Simulation summary

According to PBE0-D3(BJ)//ωB97X-D3(BJ), the CF3⁻ + In(CF3) fragmentation channel in DEA to gaseous In(CF3)2 (remark: not checked against measurements) has a minimum energy thermochemically required for the reaction at 0 K of -0.66 eV.
At the r²SCAN-D4//ωB97X-D3(BJ) level, electron-impact dissociative attachment of WF2(OH) gas forming WF(OH) and F⁻ (remark: not checked against measurements; a ground state's spin is unsure) shows a minimum energy thermochemically required for the reaction at 0 K of 2.52 eV.
According to ωB97M-V//ωB97X-D3(BJ), the gas-phase dissociative electron attachment e⁻ + WCp2H → WCpH⁻ + Cp (remark: not checked against measurements) has a minimum energy thermochemically required for the reaction at 0 K of 4.63 eV.
According to r²SCAN-D4//ωB97X-D3(BJ), the gas-phase dissociative electron attachment e⁻ + GeMe3(OSiH3) → GeMe3 + SiH3O⁻ (remark: not checked against measurements) has a minimum energy thermochemically required for the reaction at 0 K of 1.50 eV.
According to CCSD(T)//ωB97X-D3(BJ), the gas-phase dissociative ionization e⁻ + TaCl(NH2) → Ta(NH2) + Cl⁺ + 2 e⁻ (remark: not checked against measurements; a ground state's spin is unsure) has a minimum energy thermochemically required for the reaction at 0 K of 17.85 eV.
According to CCSD(T)//ωB97X-D3(BJ), the reaction SnCl2Br(g) + e⁻ → SnCl2⁻(g) + Br(g) (remark: not checked against measurements) has a minimum energy thermochemically required for the reaction at 0 K of -0.32 eV.
At the B2GP-PLYP-D3(BJ)//ωB97X-D3(BJ) level, the gas-phase dissociative electron attachment e⁻ + Mo(Me-amd) → Mo⁻ + Me-amd (Me-amd: N,N'-dimethylacetamidinato) (remark: not checked against measurements) shows a minimum energy thermochemically required for the reaction at 0 K of 2.33 eV.
According to r²SCAN-D4//ωB97X-D3(BJ), ion-pair production in the gas phase (e + BrNO → NO⁺ + Br⁻ + e) (remark: not checked against measurements) has a minimum energy thermochemically required for the reaction at 0 K of 7.78 eV.
At the ωB97M-V//ωB97X-D3(BJ) level, the gas-phase dissociative electron attachment e⁻ + Rh(C5Me5)(CO)2 → Rh(CO)2 + C5Me5⁻ (remark: not checked against measurements) shows a minimum energy thermochemically required for the reaction at 0 K of 2.40 eV.
According to CCSD(T)//ωB97X-D3(BJ), gas-phase dissociative attachment (e + CH2(SiCl3)2 → SiCl3 + SiCl3CH2⁻) (parent molecule: bis(trichlorosilyl)methane) (remark: not checked against measurements) has a minimum energy thermochemically required for the reaction at 0 K of 1.81 eV.
At the B2GP-PLYP-D3(BJ)//ωB97X-D3(BJ) level, gas-phase dissociative attachment (e + InH2(OH) → OH + InH2⁻) (remark: not checked against measurements) shows a minimum energy thermochemically required for the reaction at 0 K of 2.61 eV.
According to PBE0-D3(BJ)//ωB97X-D3(BJ), electron-impact cracking of NH2Br gas to NHBr⁺ + H + 2e⁻ (remark: not checked against measurements; a ground state's spin is unsure) has a minimum energy thermochemically required for the reaction at 0 K of 13.91 eV.